DFT (r2SCAN) run on PuOs2 (space group Fd-3m) finished: first-neighbor distance r(Os–Os) = 2.67 Å, nearest-neighbour bond length d(Pu–Os) = 3.14 Å
DFT (r2SCAN) run on Na3P4 (space group R-3c) finished: first-neighbor distance r(P–P) = 2.19 Å, nearest-neighbour bond length d(Na–P) = 2.88 Å